At the GGA-PBEsol level, wz-Al<sub>0.67</sub>Sc<sub>0.33</sub>N with a cation-site La concentration of 8.33% ((0001) film, 0% epitaxial strain, one Al<sub>28</sub>Sc<sub>16</sub>La<sub>4</sub>N<sub>48</sub> SQS supercell) (remark: not checked against measurements) shows an ε<sub>11</sub>^S (static, ⊥ c) of 11.91 and a c-axis static dielectric constant, strain-clamped of 16.21.

According to r2SCAN+rVV10, wurtzite Zn0.67Mg0.33O with uncompensated vacancies on 6.25% of the O sites (stress-free, one quasi-random Zn32Mg16O45 cell) (remark: not checked against measurements) has an ε<sub>11</sub>^S (static, ⊥ c) of 8.12 and a c-axis static dielectric constant, strain-clamped of 9.16.